Calculated properties

Formula, System, Functional, Remark, O 1s XPS binding energy shift (initial-state approximation) referenced to the mean of all O sites in the defect-free film [eV], Initial-state O 1s core-level binding energy shift relative to the same atom in the defect-free structure [eV]
amorphous InGaZnO4 (cooled at 3 K/ps), "O atom (bonded to 1 In, 1 Ga and 1 Zn; to 1 In, 1 Ga and 2 Zn without the defect; 2.62 Å from the defect) at interstitial H (charge -1; as H on metal; nearest metals Zn at 1.6 Å, Zn at 1.7 Å, Ga at 2.7 Å, In at 2.9 Å and In at 3.3 Å)", DFT (r2SCAN), "not checked against measurements; a learned potential made the glass; usually not the lowest form at this charge; without the cell's charged background, about 0.2 eV higher per unit of positive charge; with the core hole its sign may differ", -0.21, -0.59
a-In–Ga–Zn–O with cation ratio In:Ga:Zn = 4:1:1, "O atom (bonded to 4 In; 3.90 Å from the defect) at interstitial H (charge +1; as a hydroxyl; nearest metals In at 2.7 Å, In at 2.8 Å, In at 2.9 Å, In at 3.0 Å and In at 3.1 Å)", DFT (r2SCAN), "not checked against measurements; a learned potential made the glass; includes a lasting rearrangement of the glass; without the cell's charged background, about 0.2 eV higher per unit of positive charge; with the core hole its sign may differ", 0.20, 0.38
a-In–Ga–Zn–O with cation ratio In:Ga:Zn = 1:1:4, "O atom (bonded to 1 In, 1 Ga and 2 Zn; 3.32 Å from the defect) at interstitial H (charge -1; as a hydroxyl; nearest metals Ga at 2.5 Å, Zn at 2.7 Å, In at 2.8 Å, Ga at 3.4 Å and Zn at 3.6 Å)", DFT (r2SCAN), "not checked against measurements; a learned potential made the glass; metals trap two of the electrons, and in HSE06 such forms are almost never as stable as charge +1; includes a lasting rearrangement of the glass; without the cell's charged background, about 0.2 eV higher per unit of positive charge; with the core hole its sign may differ", 0.91, 0.17
amorphous ternary oxide containing gallium and zinc in a mole ratio of 5 to 1, "O atom (bonded to 3 Ga; 2.78 Å from the defect) (the higher in shift of 2 such) at an O vacancy holding one H (charge +1; as H on metal; the missing O was bonded to 2 Ga and 1 Zn; nearest metals Ga at 1.9 Å, Ga at 2.0 Å, Ga at 3.2 Å, Ga at 3.3 Å and Zn at 3.5 Å)", DFT (r2SCAN), "not checked against measurements; a learned potential made the glass; without the cell's charged background, about 0.2 eV higher per unit of positive charge; with the core hole its sign may differ", 0.33, 0.13
a-In–Ga–Zn–O with cation ratio In:Ga:Zn = 1:2:1, "O atom (bonded to 2 In, 1 Ga and 1 Zn; 2.99 Å from the defect) at an O vacancy holding two H (charge +2; as one H on metal and a hydroxyl; the missing O was bonded to 2 In, 1 Ga and 1 Zn; nearest metals Zn at 2.0 Å, Ga at 2.1 Å, In at 2.5 Å, In at 2.9 Å and Ga at 3.2 Å)", DFT (r2SCAN), "not checked against measurements; a learned potential made the glass; without the cell's charged background, about 0.2 eV higher per unit of positive charge; with the core hole its sign may differ", -0.08, -0.16
a-In–Ga–Zn–O with cation ratio In:Ga:Zn = 5:1:6, "O atom (bonded to 2 In and 1 Zn; 3.88 Å from the defect) at interstitial H (charge -1; as a hydroxyl; nearest metals Zn at 2.3 Å, Zn at 2.3 Å, Zn at 2.5 Å, In at 2.6 Å and Ga at 2.7 Å)", DFT (r2SCAN), "not checked against measurements; a learned potential made the glass; it may ionize in a larger cell; metals trap two of the electrons, and in HSE06 such forms are almost never as stable as charge +1; includes a lasting rearrangement of the glass; without the cell's charged background, about 0.2 eV higher per unit of positive charge; with the core hole its sign may differ", -0.48, -0.35
a-In–Ga–Zn–O with cation ratio In:Ga:Zn = 2:1:1, "O atom (bonded to 2 In and 1 Zn; 2.62 Å from the defect) at interstitial H (charge -1; as H on metal; nearest metals Ga at 1.8 Å, In at 2.1 Å, Zn at 2.6 Å, Zn at 2.7 Å and In at 3.0 Å)", DFT (r2SCAN), "not checked against measurements; a learned potential made the glass; usually not the lowest form at this charge; without the cell's charged background, about 0.2 eV higher per unit of positive charge; with the core hole its sign may differ", -0.34, -0.14
a-In–Ga–Zn–O with cation ratio In:Ga:Zn = 2:1:2, "O atom (bonded to 2 In, 1 Ga and 1 Zn; 2.85 Å from the defect) at an O vacancy holding one H (charge +1; as H on metal; the missing O was bonded to 2 Ga and 1 Zn; nearest metals Ga at 1.8 Å, Zn at 2.1 Å, Ga at 2.3 Å, Zn at 2.9 Å and In at 3.2 Å)", DFT (r2SCAN), "not checked against measurements; a learned potential made the glass; without the cell's charged background, about 0.2 eV higher per unit of positive charge; with the core hole its sign may differ", -0.10, -0.11
amorphous ternary oxide containing gallium and zinc in a mole ratio of 1 to 2, "O atom (bonded to 4 Zn; 2.85 Å from the defect) at an O vacancy holding one H (charge -1; as H on metal; the missing O was bonded to 2 Ga and 1 Zn; nearest metals Zn at 1.6 Å, Ga at 1.8 Å, Zn at 3.0 Å, Ga at 3.2 Å and Zn at 3.3 Å)", DFT (r2SCAN), "not checked against measurements; a learned potential made the glass; metals trap two of the electrons, and in HSE06 such forms are almost never as stable as charge +1; without the cell's charged background, about 0.2 eV higher per unit of positive charge; with the core hole its sign may differ", 0.35, 0.31
a-In–Ga–Zn–O with cation ratio In:Ga:Zn = 2:3:1, "O atom (bonded to 2 In and 1 Ga; 3.29 Å from the defect) at interstitial H (charge -1; as H on metal; nearest metals In at 1.8 Å, In at 2.1 Å, Ga at 2.9 Å, In at 3.0 Å and Ga at 3.4 Å)", DFT (r2SCAN), "not checked against measurements; a learned potential made the glass; usually not the lowest form at this charge; without the cell's charged background, about 0.2 eV higher per unit of positive charge; with the core hole its sign may differ", -0.53, -0.04